Crystal; Symmetry; System; Method; Remark; Result
Cu2GeTe3; Cc; Ga substituting for Ge, 1 in 6; HSE06 hybrid DFT; -; density of states within about 0.4 eV of the Fermi level 0.193 states/eV per atom
PtPdCu2; -; (110) film, about 8 Å thick, with Au for the outermost Cu; r2SCAN meta-GGA; doubtful; density of states within about 0.2 eV of the Fermi level 0.874 states/eV per atom